Calculated properties

Within r²SCAN+rVV10, a free-standing (100) film of 6 cation layers cut from body-centred tetragonal (P42/mnm) ZnO (indices based on a 5.5 × 5.5 × 3.3 Å unit cell, bare surfaces) (remark: not checked against measurements) is found to have a surface stress along the cell's 3.25 Å edge (positive if tensile) of -1.05 N/m, a surface stress perpendicular to the cell's 3.25 Å edge (positive if tensile) of -1.26 N/m and a magnitude of the shear surface stress along the cell's 3.25 Å edge of 0.00 N/m.